Computed values

compound; space group; system; theory; remark; result
In2CO; P-6m2; (11-20) facet, 5.8 Å film; DFT-PBEsol; -; work function Φ 4.74 eV
CdHgTe2; Pmn2_1; (100) facet, 9.2 Å film; HSEsol; -; valence band maximum below the vacuum level 5.76 eV
SnPbPt2S3Se5; -; sheet; DFT-PBEsol; -; theoretical E_gap 0.56 eV
Ge7C; P3m1; V(C)^{0} center, 32-atom cell, C-rich; rev-vdW-DF2; doubtful: it includes the strain energy of another functional's geometry; formation energy E_f -2.34 eV
Mo2S3Se; Pm; -; r²SCAN+D3(BJ); -; directional harmonic mean hole mass ⟨1/m_h*⟩⁻¹ 0.763 mₑ
In4Te2SeS; Pm; sheet, 1 layer; PBE+D3(BJ); -; theoretical E_gap 1.46 eV
Ta2NbN3; P-6; W(Ta) center (3-fold site), 1 in 12; PET-MAD-S 1.6 (machine-learned potential); -; energy of substitution 1.57 eV
InGaPAs; Pmm2; P(As)^{0} center, 32-atom cell, from the pure elements; DFT-PBEsol; -; formation energy E_f -0.11 eV
monoclinic wolframite scandium orthoniobate; -; -; SevenNet-0 (machine-learned potential); -; E_form -3.05 eV/atom
Ge11Si; P1; V(Ge)^{0} center (site 11 of 11), 24-atom cell, Si-rich; PET-MAD-S 1.6 (machine-learned potential); -; formation energy E_f 2.60 eV
ZnTe (zinc telluride); P6_422; -; DFT-PBEsol; -; "lattice parameter a 4.254 Å; lattice parameter c 9.555 Å"
θ-tantalum(III) nitride; P-6m2; (11-20) facet, 13.3 Å film; DFT-PBE; -; "mean NN distance 2.185 Å; z_max − z_min of the slab's atomic positions 11.63 Å; smallest interatomic separation 2.063 Å"